formula  case  method  remark  s-electron gain inside the atomic sphere vs. the same atom with no defect
amorphous InGaZnO4 generated with a cooling rate of 270 K/ps  In atom (with a share of the trapped electrons; neighbours O at 2.19 and 2.21 Å; nearest metal Zn at 3.09 Å; 3.0 Å from the defect) at interstitial H (charge -1; as a hydroxyl; nearest metals Ga at 2.6 Å, Zn at 2.6 Å, Ga at 2.7 Å, Zn at 2.7 Å and In at 3.0 Å)  r²SCAN  a learned potential made the glass; it may ionize in a larger cell; metals trap two of the electrons, and in HSE06 such forms are almost never as stable as charge +1; includes a lasting rearrangement of the glass  0.36